DFT results

When Ti2Ni2GeSi [P21/m] (+1% biaxial strain in the (010) plane) is calculated with PBEsol, the strain energy per atom is 2.207 meV per atom and the average in-plane stress (tensile positive) is 2.693 GPa.
We ran PET-OMat-S+D3(BJ) (machine-learned potential) on Ge4SnSiN8 [R3m] ((0001) biaxial strain, ε = +0.5%) and found that its strain energy per atom is 0.867 meV per atom and its average in-plane stress (tensile positive) is 2.694 GPa.
We ran PBEsol on V2SiN2S2 [P-6m2] ((0001) biaxial strain, ε = -2.4%) and found that its strain energy per atom is 22.88 meV per atom and its average in-plane stress (tensile positive) is -14.06 GPa.
We ran r2SCAN on MgZn3O4 [P3m1] (+0.5% biaxial strain in the (0001) plane) and found that its strain energy per atom is 0.408 meV per atom and its average in-plane stress (tensile positive) is 1.171 GPa.
We ran PET-OMAD-S (machine-learned potential) on Pb6S3SeTe2 [C2/m] ((100) biaxial strain, ε = +1%) and found that its strain energy per atom is 1.500 meV per atom and its average in-plane stress (tensile positive) is 0.825 GPa.
When zinc telluride (ZnTe) [F-43m] ((001) biaxial strain, ε = +1.5%) is calculated with PBE, the strain energy per atom is 2.470 meV per atom and the average in-plane stress (tensile positive) is 0.901 GPa.
When yttrium niobate (YNbO4) [I-4m2] (-1% uniaxial strain parallel to [110]) is calculated with MACE-MPA-0 (machine-learned potential), the strain energy per atom is 0.430 meV per atom and the σ (uniaxial, tension positive) is -0.892 GPa.
We ran PBEsol on HfZrGe2O8 [I-4] (-4.5% [001] uniaxial strain, lateral dimensions fixed) and found that its strain energy per atom is 25.23 meV per atom and its σ (uniaxial, tension positive) is -18.10 GPa.